| Compound | Space group | System | Theory | Remark | Result |
|---|---|---|---|---|---|
| orthorhombic magnesium difluoride | Pbcn, #60 | substitutional Bi impurity at the Mg site (Bi_Mg), substitution level 1/8 | optPBE-vdW | - | M_tot per cell 0.999 μB; largest single-site spin moment (m_max) 0.435 μB |
| orthorhombic Ba2AgIn7 | C222, #21 | substitutional Zn impurity at the In site (Zn_In) (site 1 of 5), substitution level 1/21 | AM05 | - | density of states within about 0.4 eV of the Fermi energy 0.395 states/eV per atom |
| trigonal Cu2Al3(11-20) surface | P-3m1, #164 | 8.2 Å thick film | GGA-PBEsol | - | γ_surf 1.1 J/m^2 |
| tetragonal Zr8Sn(110) surface | I4/mmm, #139 | 13.6 Å thick film | HISS | - | vacuum work function 3.8 eV |
| tetragonal Y4Ni3Bi8 | P-4m2, #115 | neutral Ni-site vacancy (V_Ni) (site 3 of 3), cell size N_atoms = 30 | r²SCAN | - | average outward displacement of the defect's nearest neighbors -0.113 Å; largest host-atom relaxation distance 0.116 Å |
| tetragonal Ti2ZnSb3 | P-4m2, #115 | neutral Sb-site vacancy (V_Sb) (5-fold site), cell size N_atoms = 24 | GGA-PBEsol | - | density of states within about 0.4 eV of the Fermi energy 0.736 states/eV per atom |
| rhombohedral Na2SrSnCl6 | R3, #146 | substitutional Ca impurity at the Na site (Ca_Na) (site 1 of 2), substitution level 1/8 | B1WC | - | M_tot per cell 1 μB |
| tetragonal Ta8W | I4/mmm, #139 | neutral Ta-site vacancy (V_Ta) (14-fold site), 27-site supercell, μ_W at the W-rich limit | GGA-PBEsol | - | energy of formation 3.9 eV |
| trigonal BaLaNi2As2(11-20) surface | P-3m1, #164 | 8.2 Å thick film | HSEsol | doubtful: it includes the strain energy of another functional's geometry | γ_surf 1.2 J/m^2 |
| monoclinic Pb4Sn2S3Se3 | Cm, #8 | - | LDA | doubtful: it includes the strain energy of another functional's geometry | E_f -0.5 eV atom⁻¹ |
| tetragonal Ti4RhPd | P4/mmm, #123 | - | PET-MAD-S 1.6 (machine-learned potential) | - | E_f -0.6 eV atom⁻¹ |
| orthorhombic Y3RuO7 | C2221, #20 | substitutional Rh impurity at the Ru site (Rh_Ru), substitution level 1/4 | r²SCAN | not the ground state; doubtful | calculated largest energy gap near the Fermi level 0.370 eV; calculated gap between the highest occupied and lowest unoccupied levels 0.212 eV |
| Ta2SnO6 | C2/c | - | r²SCAN | - | E_f -2.7 eV atom⁻¹ |
| Sc2Ti2CBi2 | - | (001) film, thickness: approx. 15 Å, indexing: ordered cell, substitution: La for outermost Sc | BLYP | - | vacuum work function 0.9 eV |
| rhombohedral HgPbO3 | R-3, #148 | - | HSE | doubtful: it includes the strain energy of another functional's geometry | E_f -0.5 eV atom⁻¹ |
| tetragonal MgHfBi | I4/mmm, #139 | - | optB88-vdW | doubtful: it includes the strain energy of another functional's geometry | E_f -0.2 eV atom⁻¹ |
| rhombohedral MnCr2GeSe6 | R3, #146 | - | r²SCAN | - | a 6.475 Å; cell parameter along the c axis 17.33 Å |
| Sc4InSnC2 | P-6m2 | (11-20) surface, 8.3 Å film | AM05 | - | density of states within about 0.2 eV of the Fermi energy 0.535 states/eV per atom |
| HoTlS2 | R-3m | (11-20) surface, 4.0 Å film | r²SCAN | not the ground state | VBM depth below vacuum 5.7 eV |
| trigonal CsAgTeCl6(11-20) surface | P312, #149 | 3.5 Å thick film | HISS | doubtful: a missing or small moment may come from starting with too little spin, or none | calculated VBM–CBM gap 0.5 eV |
| orthorhombic Hf3NiC | Cmcm, #63 | - | GGA-PBEsol | - | V/N 16 Å^3/atom |
| monoclinic InGa3Te2S2 | Cm, #8 | - | HSE06+D3 | - | calculated VBM–CBM gap 0.6 eV |
| tetragonal SrCaO2 | I41/amd, #141 | - | GGA-PBEsol | - | E_f -2.9 eV atom⁻¹ |
| tetragonal BaRhIrSn2 | P4/nmm, #129 | - | r²SCAN | - | V/N 23 Å^3/atom |